| formula | symmetry | case | method | lowest q = 0 optical phonon frequency ν_opt (minus sign if imaginary) [cm^-1] |
|---|---|---|---|---|
| SnGeSi12 | R3m, rhombohedral | - | PET-MAD-S 1.6 (machine-learned potential) | 45.32 |
| open-framework elemental silicon (Si24) | Cmcm, orthorhombic | - | DFT (LDA) | 55.16 |
| half-Heusler TiPtGe | - | (111) in-plane biaxial strain of +1%, no out-of-plane cell relaxation | PET-MAD-S 1.6 (machine-learned potential) | 199.6 |
| ordered Na0.5Li0.5S | P63/mmc, hexagonal | - | DFT (LDA) | 32.28 |